DFT results

Q: What does r²SCAN+rVV10 give for an antiparallel bilayer of WGe2N4 with its upper layer shifted 5/12 of the cell's long diagonal from AbBcBbA AcCbCcA stacking (sites lettered from the bottom, anions in capitals, AbBcBbA BaAcAaB is at 1/3) (remark: not checked against measurements)?
A: The energy relative to AbBcBbA BaAcAaB stacking is 17.71 meV per unit cell and the interlayer spacing between the facing atomic planes is 2.832 Å.